Simulation summary

At the r2SCAN level, Ni₂AuAl intermetallic in P4/mmm, #123 shows a direction-averaged Drude plasma frequency of 2.816 eV, a ħω_p,ab of 2.566 eV, a Drude ħω_p (c-axis component) of 3.261 eV, a direction-averaged ρλ of 28.08 10⁻¹⁶ Ω m², a basal-plane resistivity scaling figure of merit (ρ_0λ) of 30.86 10⁻¹⁶ Ω m² and a ρλ along the c-axis of 23.80 10⁻¹⁶ Ω m².